ZB GaAs, (C$_{As}$–Te$_{As}$) defect complex, in the q = 0 charge state; r2SCAN (remark: such values missed their lab check; one k-point can split like atoms by about 0.3 eV); As 3d core-electron binding energy shift ΔCEBE referenced to defect-free bulk (initial-state model, mean of 2 atoms at a distance of 4.4 Å from the defect centre) -0.08 eV; As 3d core-electron binding energy shift ΔCEBE referenced to defect-free bulk (initial-state model, mean of 4 atoms at a distance of 5.2 Å from the defect centre) -0.11 eV; ΔE$_{B}$(As 3d) w.r.t. perfect bulk (initial-state approx., 1 atom, 5.9 Å from defect center) -0.11 eV; ΔE$_{B}$(As 3d) w.r.t. perfect bulk (initial-state approx., 1 atom, 6.1 Å from defect center) 0.12 eV